Within r2SCAN+SOC, PtY2Si(010) [Amm2] (9.9 Å thick film) is found to have a mean density of states in a window of roughly ±0.2 eV centred on EF of 0.785 states/eV per atom. Within GGA-PBEsol, CoSmGe(100) [Pnma] (3.6 Å thick film) (remark: doubtful) is found to have a mean density of states in a window of roughly ±0.2 eV centred on EF of 3.696 states/eV per atom, a spin polarization ratio near the Fermi energy of 86.32 % and a maximum local spin moment of 5.454 Bohr magnetons.